DFT results

Formula & Space group & Case & Theory & Average nearest-neighbor distance [Å] & Slab thickness d between the centres of the outermost atoms [Å] & Shortest nearest-neighbor distance [Å] \\
\hline
Ni$_{3}$Cu & Imm2 & (100)-oriented surface, 3.7 Å film & PBEsol & 2.334 & 2.428 & 2.249 \\
SrAuIn & Pnma & (010) surface, 7.1 Å film & r2SCAN & 2.910 & 4.813 & 2.794 \\